DFT results

At the RPBE//PBE0-D3(BJ) level, the gas-phase reaction AlH(CH3)2 → Al(CH2)(CH3) + H2 (remark: not checked against measurements) shows a reaction enthalpy at 298 K of 244.5 kJ/mol.

At the r2SCAN+rVV10 level, an N atom (bonded to 2 C and Hf, and to Ru of the surface; one of 2 alike) of intact adsorbed Hf(NMe2)4 on Ru(0001), with a quarter layer of O in hcp hollows (2×2) (coverage 0.99 per nm²) shows a shortest bond length N-C of 1.47 Å, a longest bond length N-C of 1.48 Å, a bond length N-Hf of 2.37 Å, a bond length N-Ru (to the surface) of 2.26 Å and a height above the adsorbate-free surface's top heavy atom of 1.1 Å.

According to LC-ωPBE-D3(BJ)/SMD//B3LYP-D4, the aqueous H2O2 + Ge(OH)3(OGeF(OH)2) reaction that gives GeF(OH)2(OOH) + Ge(OH)4 (pure water as a continuum only, non-dissociated solutes at 1 mol/L) (remark: checked against only a few measurements) has a Gibbs energy of reaction at 25 °C of 21.2 kJ/mol.

According to ωB97M-V//ωB97X-D3(BJ), gaseous MnCl3 (name: manganese trichloride) (remark: not checked against measurements; spin-contaminated) has a vertical ionization energy of 11.17 eV.

According to rev-vdW-DF2, a 5-layer stack of WSe2 in AbA BcB CbC BcB CaC stacking (sites lettered from the bottom, anions in capitals) (remark: not checked against measurements) has a valence band maximum relative to the vacuum above of -5.144 eV and a conduction band minimum relative to the vacuum above of -4.105 eV.

According to optB88-vdW//rev-vdW-DF2, HCOOH* + Cl* → HCOO* + HCl* on Ni(111) (remark: the same calculation in rev-vdW-DF2 missed its lab check; only an estimate, as no saddle converged) has an activation barrier from the separately adsorbed reactants of 0.98 eV.

At the r2SCAN+rVV10 level, (2,4-dimethylpentadienyl)(ethylcyclopentadienyl)ruthenium adsorbed on amorphous Si3N4 with 4.3 NH2 and 4.3 NH per nm² (coverage 0.86 × 10¹⁴ cm⁻², molecular state) (remark: one small patch, and a learned potential made the glass; the surface is metastable, as it has a lower form) shows a net Bader charge on the adsorbate of 0.00 e and a vacuum level shift on adsorption of -0.21 eV.

According to PW6B95-D3(BJ)//ωB97X-D3(BJ), the gas-phase ligand-exchange reaction ScBr3 + Si2H6 → ScHBr2 + SiH3SiH2Br (remark: not checked against measurements) has a reaction enthalpy at 298 K of 139.0 kJ/mol.

According to HSE06-D3(BJ)//r2SCAN+rVV10, the reaction Hf-O-H* + ZnEt2 → Hf-O-ZnEt* + C2H6 (next cycle's ligand exchange; following O-H* + HfCl4 → O-HfCl3* + HCl and then O-HfCl3* + H2O → O-HfCl2(OH)* + HCl and then O-HfCl2(OH)* + H2O → O-HfCl(OH)2* + HCl and then O-HfCl(OH)2* + H2O → O-Hf(OH)3* + HCl; the grafted Hf is bonded to one O and one OH of the surface) on α-cristobalite SiO2(101) surface with a single-silanol density of 4.9 nm⁻² (surface cell area 1.63 nm²) (remark: r2SCAN+rVV10 missed its lab check on barriers) has an activation barrier (from the adsorbed state) of 0.90 eV, a transition-state energy (relative to the separated reactants) of 0.13 eV, a reverse barrier (from the adsorbed products) of 1.69 eV and an overall barrier (largest rise from any state to a later one, desorption included) of 0.90 eV.

At the DD-PBE0 level, the +2 charge state of the peroxide created when holes self-trap in amorphous 2:1:1 In-Ga-Zn oxide (on atoms up to a few Å from a valence-band-edge O atom initially bound to Zn at 1.92 Å and to In at 2.06 and 2.13 Å) (remark: a learned potential made the glass; not checked against measurements, and a related check on crystals missed; a single hole may be bound too weakly; one site in one model) shows an effective correlation energy U of -0.54 eV.

According to PBE0-D3(BJ), gaseous RhCp(CO)(PF3) has a shortest Rh-C distance (centre to ligand) of 1.845 Å, a longest Rh-C distance (centre to ligand) of 2.286 Å, a Rh-P distance (centre to ligand) of 2.127 Å, an intrinsic atomic orbital charge on the central Rh of 0.36 e and a Bader charge on the central Rh of 0.26 e.

According to ωB97M-V/SMD//B3LYP-D4 with no outer waters, the aqueous conversion of [Fe(NH3)2(OH)(H2O)2]⁺ (trigonal bipyramidal, quintet) to [Fe(NH3)2(OH)(H2O)]⁺ (tetrahedral, quintet) (balanced by liquid water) (remark: not checked against measurements) has a standard Gibbs energy change at 25 °C of 6.2 kJ/mol.

At the r2SCAN+rVV10 level, wurtzite GaP, 180° domain wall, (11-20) wall plane (inversion domain boundary running along the armchair direction) (remark: this method missed its lab check) shows an expansion across the wall of 9 pm.

At the rev-vdW-DF2 on r2SCAN+rVV10 geometries level, the reaction Nb-O + H2O → Nb-OH + H-O of one molecule with one Nb-O bond in amorphous Nb2O5 (mean over 3 typical bonds) (remark: the same calculation in r2SCAN+rVV10 missed its lab check on reaction energies; a learned potential made the glass; the search is unsure in glasses with a metal; at some sites the attacked bond doesn't fully break) shows a reaction energy (from the free gas and the empty glass, negative if favourable) of -0.12 eV.

At the r2SCAN level, an O atom (bonded to 2 In and 2 Zn; 3.33 Å from the defect) at interstitial H (charge -1; as H on metal; nearest metals Zn at 1.7 Å, Zn at 1.8 Å, In at 2.6 Å, In at 2.9 Å and Ga at 3.0 Å) in a-In–Ga–Zn–O with cation ratio In:Ga:Zn = 5:1:6 (remark: not checked against measurements; a learned potential made the glass; usually not the lowest form at this charge; without the cell's charged background, about 0.2 eV higher per unit of positive charge; with the core hole its sign may differ) shows an initial-state O 1s binding-energy shift (relative to its element's mean in the defect-free film) of 0.38 eV and an initial-state O 1s binding-energy shift (relative to the same atom without the defect) of 0.23 eV.

At the r2SCAN+rVV10//rev-vdW-DF2 level, an adlayer of Me-amd on Al-terminated θ-CuAl2(001) (1.83 nm² cell, Me-amd: N,N'-dimethylacetamidinate) (remark: not checked against measurements) shows a mean formation energy per adsorbate (3.8 per nm², against CH4(g), NH3(g) and H2(g)) of 3.61 eV.

At the scalar-relativistic MP2 level, the C–Cu pair (neutral atoms, isolated) (energies in the center-of-mass system, collision at zero impact parameter, lowest state found) (remark: not checked against measurements) shows a distance of closest approach (at 1 eV) of 1.326 Å, a distance of closest approach (at 3 eV) of 1.254 Å, a distance of closest approach (at 10 eV) of 1.111 Å, a distance of closest approach (at 30 eV) of 0.924 Å, a distance of closest approach (at 100 eV) of 0.704 Å and a distance of closest approach (at 300 eV) of 0.529 Å.

At the LAK on r2SCAN geometries level, an In atom (bonded to 5 O; 3.99 Å from the defect) at an O vacancy holding two H (charge 0; as two H on metals; the missing O was bonded to 2 In, 1 Ga and 1 Zn; nearest metals Ga at 2.2 Å, Zn at 2.2 Å, In at 2.2 Å, In at 2.3 Å and In at 3.6 Å) in a-In–Ga–Zn–O with cation ratio In:Ga:Zn = 10:1:1 (remark: such values missed their lab check, which had only other elements; a learned potential made the glass) shows a quadrupole coupling C_Q of ¹¹⁵In of -331 MHz.

According to HSE06 on r2SCAN geometries, an excess Ga atom dissolved in fluorosilicate glass (SiOF) at 7% F (Fermi energy at midgap) (remark: not checked against measurements; the glass is a bond-switching model) has a most stable charge state of 1 e.

At the LAK on r2SCAN geometries level, an O atom (bonded to 3 Ga; 2.81 Å from the defect) at an O vacancy holding two H (charge 0; as two H on metals; the missing O was bonded to 1 In and 2 Ga; nearest metals Ga at 1.9 Å, In at 2.4 Å, In at 3.1 Å, Ga at 3.3 Å and Ga at 3.4 Å) in a-InGaO (In:Ga = 1:2) (remark: such values missed their lab check; a learned potential made the glass; includes a lasting rearrangement of the glass) shows a quadrupole coupling C_Q of ¹⁷O of 5.83 MHz.

According to rev-vdW-DF2, an ordered monolayer of the thiol C18H38S (R-SH → RS* + H*, R = octadecyl, H* on a surface anion) on bare monoclinic WO3(001) substrate (areal density 3.69 nm⁻², 2-molecule supercell) (remark: this kind of calculation missed its lab check; such changes were mostly too negative; protons moved, so the layer isn't quite the equation's product) has a change in work function on coating (the step in the vacuum level, with no band bending) of -1.84 eV.

According to r2SCAN+rVV10, a top Zr atom (originally bonded to 6 F) carrying 3 CH3 (the surface has 3 F fewer) on amorphous ZrF4 (1.39 nm² cell) (remark: one site of one small amorphous model) has a Bader charge of the Zr atom of 2.48 e, a total Bader charge of the ligands of -1.40 e, an outward displacement of the Zr atom of 0.29 Å, a length of the Zr atom's shortest bond to the surface of 2.07 Å and a number of the Zr atom's remaining bonds to the surface of 4.

According to r2SCAN on HSE06 geometries, an In_Al center in α-alumina (R-3c, #167) (charge -1, spin 1/2, about C3 symmetry, nucleus: O with 4 Al at 1.86 to 1.99 Å, 3.12 Å from the atom with the most spin, mean of 3 alike) (remark: this charge is never the stable one) has a quadrupole coupling eQVzz/h of ¹⁷O of 2.15 MHz and a net spin on the atom (in its Voronoi cell) of 0.027 electrons.

According to LC-ωPBE-D3(BJ)/SMD//B3LYP-D4, the reaction in which Br2 in water oxidizes the gallium–phosphorus bond of the GaP model cluster Ga(OH)2(H2O)-PH2 (3 more waters included explicitly, 1 mol dm⁻³ etchant, oxidation proceeds stepwise) (remark: this method missed its lab check; no saddle was found, so a constrained structure stands in for it; in ωB97M-V/SMD it lies below a neighboring minimum, so is no barrier from that side; includes the metal's uptake of water; the metal may hold too few waters) has a Gibbs energy of the first transition state relative to the separated reactants (P-Br forms and Br-Br breaks, 25 °C) of 4.7 kJ/mol.